Crystal, Method, Remark, Result
I-43m Li3NbO4(110) on R-3m Sr2NBr(10-14), r2SCAN+rVV10, -, work of separation 0.761 J/m²; shortest distance across 2.06 Å; interface dipole 0.431 eV
Pm-3n Nb3Ge(110) on Fm-3m PbSe(110), r2SCAN+rVV10, this method failed a lab check: work of separation, work of separation 2.65 J/m²